When hexagonal SiC (P6_3/mmc, hexagonal) is calculated with SevenNet-l3i5 (machine-learned potential), the relative energy E_rel (reference: R3m structure) is 875.3 meV per atom.